Simulation summary

We ran HISS on RbGdSe2 (space group R-3m) and found that its net moment is 1.75 μB/atom.
We ran r2SCAN on LaBiFe2O6 (space group R32) and found that its net moment is 0.99 μB/atom.
We ran r2SCAN on the RbNiBr₃ (11-20) surface (space group #194) (10.9-Å-thick slab) (remark: not the ground state) and found that its net moment is 0.40 μB/atom.
We ran HSE06 on MnFe3Co (space group Cm) and found that its net moment is 2.74 μB/atom.